Calculated properties

amorphous InGaZnO4 with a low mass density of 5.53 g cm⁻³, hydroxyl's O at interstitial H (charge -1; with two electrons trapped on metals) by HSE06 ΔSCF on r2SCAN geometries (remark: a learned potential made the glass; without the cell's charged background, about 0.2 eV higher per unit of positive charge; some sites may ionize in a larger cell; some sites aren't minima in HSE06; most sites include a lasting rearrangement of the glass; most sites are probably less stable than at charge +1) => O 1s core-level binding energy shift relative to the O average in the defect-free film, averaged over the 4 sites bonded to 1 In and 1 Ga 1.31 eV, site-averaged O 1s CLS in 1 In + 1 Ga + 1 Zn coordination (3 sites, site BE minus mean O BE in the defect-free film) 1.68 eV, O 1s core-level binding energy shift relative to the O average in the defect-free film, averaged over the 3 sites bonded to 1 In and 1 Zn 0.59 eV
(2×2) phase of fcc-site O on Ir(111) at 1/4 ML coverage, surface Ir atom (bonded to 9 Ir, and to O of the adsorbate; 1.2 Å below the adsorbate-free surface's top heavy atom) beside intact adsorbed HCOOH, coverage 0.98 per nm² by r2SCAN on r2SCAN+rVV10 geometries => Bader charge on Ir in the ground state 0.16 e, QTAIM charge of Ir in the presence of the core hole, including the hole's charge -0.01 e
HF adsorbed on hydroxylated tetragonal SrTiO3(001), SrO-ended, with 3.3 OH that bridge two Sr and 3.3 lattice OH per nm², coverage 0.83 per nm², reacted: split into F (on Sr) and H (on O), 1 F-H bond opened by RPBE-D3//r2SCAN+rVV10 (remark: not checked against measurements; the real surface's reconstruction is left out; the surface is metastable, as it has a lower form) => reaction energy for chemisorption from the gas, with reaction at the surface (negative = exothermic) -1.67 eV
cobalt monosilicide [No. 198], Mn_{Si} by PBEsol (remark: not checked against measurements) => E_f − E_f,min for Mn sites, Co-rich limit bounded by zero native defect formation energy 0.00 eV, E_f − E_f,min for Mn sites, Si-rich limit bounded by zero native defect formation energy 3.05 eV, relative formation energy of Mn (most stable site = 0) at chemical potentials midway between the two limits 1.01 eV
gaseous GeMe2Cl2, name: dichlorodimethylgermane by ωB97X-D3(BJ) => Hirshfeld charge on Ge 0.43 e, net Hirshfeld charge of each methyl (CH3) ligand -0.04 e, Hirshfeld charge per Cl atom -0.17 e
alpha-cristobalite SiO2 (101) surface bearing 4.9 F per square nanometre, etch step (*O)2SiF2 + HF(g) + H2O(g) → (*O)SiF3 + *OH + H2O(g) (HF breaking the Si-O back bond, with H2O as the proton's relay; once the site has reacted with 1 HF), 1.63 nm² cell by ωB97M-V//r2SCAN+rVV10 (remark: r2SCAN+rVV10 missed its lab check on barriers) => intrinsic activation energy (relative to the adsorbed reactant) 0.76 eV, transition-state energy relative to the separated reactants -0.06 eV, reverse activation barrier relative to the adsorbed products 0.62 eV
SiF2I* → SiF2* + I* on the Si-terminated C54-TiSi2(111) surface by r2SCAN+rVV10//rev-vdW-DF2 (remark: the same calculation in rev-vdW-DF2 missed its lab check) => energy barrier for the surface reaction from the adsorbed initial state 0.10 eV
silicon-I, nearest-neighbor C_{i}–H_{i} pair, net spin 0 μB at charge +1 and 1 μB at charge 0 by DD-r2SCAN => ΔQ (+1/0) 1.92 amu^½ Å, peak atomic displacement for the +1/0 charge-state pair 0.33 Å
a-InGaZnO (In:Ga:Zn = 3:2:1), Zn atom (bonded to 4 O; 3.57 Å from the defect) at interstitial H (charge +1; as a hydroxyl; nearest metals In at 2.5 Å, In at 2.7 Å, In at 2.7 Å, In at 2.9 Å and Ga at 2.9 Å) by HSE06 on r2SCAN geometries (remark: such values missed their lab check; a learned potential made the glass) => C_Q(⁶⁷Zn) 21.5 MHz
ligand-transfer intermediate in the gas-phase reaction MoO2I2 + Al(CH3)2Cl → MoO2ClI + Al(CH3)2I, singlet, with both the old and the new bonds by ωB97X-D3(BJ) => d(Al–I) for the bond formed by the reaction 2.67 Å, Al-I Mayer bond order (bond formed by the reaction) 0.50
the reaction MoI4(g) + 4/3 NH3(g) → Mo(s) + 2/3 N2(g) + 4 HI(g) by ωB97M(2) with measured sublimation enthalpies (remark: the same calculation in ωB97M-V missed its lab check) => reaction enthalpy at 298 K 1.05 eV
amorphous Si3N4 with 4.3 NH2 and 4.3 NH per nm², reaction N-H* + MoCl5 → N-MoCl4* + HCl at a full inhibitor layer of acetylacetone (enol) (bound by Hacac + NH2* → C5H7O2* + NH3; 3.4 per nm²), less one molecule per cell,, 1.16 nm² cell by r2SCAN+rVV10 (remark: not checked against measurements; its edge-sharing tetrahedra may be unusually reactive; one patch of a glass that a learned potential made; the slab has a lower form) => overall energy change of reaction from isolated reactants to isolated products -0.49 eV
m-phase HfO2 (P21/c) with a cerium content of 6.25% of all cations, clamped to the polar phase's (001) plane at +2% biaxial strain, in its own lowest orientation, one quasi-random Hf30Ce2O64 cell by r2SCAN+rVV10 => mass per unit volume 9.880 g cm⁻³, effective polar phonon wavenumber 337 cm-1
thermal ALD of Mo3Si on Si-terminated Mo3Si(110) from Mo(CO)6, then SiHCl3, then H2, doses: 10 Pa for 2 s then 100 Pa for 10 s then 100 Pa for 10 s, with 5 s purges by a mean-field microkinetic model on RPBE//rev-vdW-DF2 (worse than guessing on published processes) (remark: this model missed its lab check; growth from the precursor alone may be false; the model has no sink for the precursor's carbon, so any that stays limits growth; no growth of Mo3Si; that may be false, as this functional puts deposition too far uphill) => net number of Mo atoms deposited per unit area per cycle at 200 °C 0.00 atoms/nm², net number of Si atoms deposited per unit area per cycle at 200 °C 0.00 atoms/nm², net number of Mo atoms deposited per unit area per cycle at 300 °C 0.00 atoms/nm², net number of Si atoms deposited per unit area per cycle at 300 °C 0.00 atoms/nm², net number of Mo atoms deposited per unit area per cycle at 400 °C -0.0075 atoms/nm², net number of Si atoms deposited per unit area per cycle at 400 °C 0.00 atoms/nm²
dissociation of adsorbed AlH(CH3)F into adsorbed Al(CH3)F and an adsorbed H atom on Al-terminated γ-TiAl(110) by harmonic transition-state theory on rev-vdW-DF2 (remark: this method missed its lab check on barriers) => log10 of the forward rate coefficient in s⁻¹ at 200 °C 12.7, log10 of the forward rate coefficient in s⁻¹ at 300 °C 12.7, log10 of the forward rate coefficient in s⁻¹ at 400 °C 12.7, log10 kb (s⁻¹ per site, unit coverages) at 300 °C 8.5, log10 of the probability of reaction per surface impingement from the gas at 300 °C 0.0
a free-standing (110) film of 10 cation layers cut from rock salt (Fm-3m) MgO, 2×2 cell, with 5 H2O taken up on each face per 50 Å² cell by one-shot HSE06 on r2SCAN+rVV10 orbitals and geometries (remark: not checked against measurements; some molecules are loosely bound and turn easily; sensitive to the arrangement of H; the k-mesh can miss a band edge) => electron affinity from the bulk CBM, averaged over both surfaces 0.89 eV
HfZrO4 [Pc], W on Hf's site, polar orthorhombic phase, Hf and Zr in alternate (001) planes, charge +2 by r²SCAN => avg. Bader charge (2 Zr sites, 3.5 Å from defect center) 2.67 e, net atomic charge from Bader analysis for one Hf atom 3.5 Å from the center of the defect 2.66 e, net atomic charge from Bader analysis for one O atom 3.6 Å from the center of the defect -1.31 e, net atomic charge from Bader analysis for one Zr atom 3.7 Å from the center of the defect 2.69 e, net atomic charge from Bader analysis for one Hf atom 3.8 Å from the center of the defect 2.66 e
In2S3 monolayer in the α-In2Se3 structural family, at -2% biaxial strain, in a form with sixfold metals and the middle anion centred (AbCaB), on the polar form's lattice by LDA (remark: not checked against measurements) => E − E_polar -86.40 meV per 5-atom cell
clean (110) surface of molybdenum in comparison with amorphous SiO2 bearing 4.1 OH per square nanometer, initial uptake of tricarbonyl(cycloheptatriene)molybdenum after the inhibitor pyridine (100 Pa; a full layer wherever it stays), precursor at 10 Pa by transition-state theory on r2SCAN+rVV10 (no better than guessing on published processes) (remark: this method missed its lab check on sticking probabilities; first steps on ideal surfaces, not a film's selectivity; one patch of a glass that a learned potential made; the limits are for a further step that takes 1 s or no time; the slab has a lower form; this approach missed its lab check on selectivity; uptake on Mo(110) is rough; uptake on SiO2 may be too low) => lower bound on log10(r_uptake on Mo(110) / r_uptake on SiO2) at 250 °C -24.5, lower bound on log10(r_uptake on Mo(110) / r_uptake on SiO2) at 350 °C -20.9, upper bound on log10 of the uptake-rate ratio, Mo(110) to SiO2, at 250 °C -21.8, upper bound on log10 of the uptake-rate ratio, Mo(110) to SiO2, at 350 °C -16.5
surface decomposition of SiH2OH* to SiHOH* + H* on the Si termination of Mo5Si3(110) by harmonic transition-state theory on r2SCAN+rVV10//rev-vdW-DF2 (remark: the same calculation in rev-vdW-DF2 missed its lab check on barriers) => log10 of the forward rate coefficient in s⁻¹ at 200 °C 7.2, log10 of the forward rate coefficient in s⁻¹ at 300 °C 8.2, log10 of the forward rate coefficient in s⁻¹ at 400 °C 8.9, log10 kb (s⁻¹ per site, unit coverages) at 300 °C 7.6
the aqueous equilibrium [Sb(OH)3] + Cl⁻ + H⁺ ⇌ [SbCl(OH)2] + H2O by DLPNO-CCSD(T)/CBS//B3LYP-D4 plus ωB97M-V/SMD solvation with no outer waters and a literature proton hydration energy (remark: not checked against measurements, and ωB97M-V/SMD's mean absolute error on binding constants is 8.1 log units) => common logarithm of the reaction equilibrium constant at 25 °C 8.1
tetragonal (P42/nmc) HfO2, clamped to the polar phase's (101) plane at +1% biaxial strain, in its own lowest orientation by r2SCAN+rVV10 (remark: this method missed its lab check) => ΔE relative to the polar Pca2_1 film 76.1 meV per formula unit
amorphous Ta2O5 with 4.7 OH per nm², tetrakis(dimethylamido)hafnium adsorbed on a full inhibitor layer of acetylacetone (enol) (bound by Hacac + OH* → C5H7O2* + H2O; 3.1 per nm²), 1.27 nm² cell, gas at 10 Pa by transition-state theory on HSE06-D3(BJ)//r2SCAN+rVV10 (remark: not checked against measurements; one patch of a glass that a learned potential made; the slab has a lower form; with estimated vibrations) => log10 of the fractional coverage of physisorbed or chemisorbed intact molecules in equilibrium with the gas at 250 °C, not counting reactions -7.5
La(iPrCp)3 adsorbed on bare Cu(111), coverage 0.67 per nm², intact by rev-vdW-DF2 (remark: the same calculation in r2SCAN+rVV10 missed its lab check) => Ead (negative values indicate attraction to the surface) -1.51 eV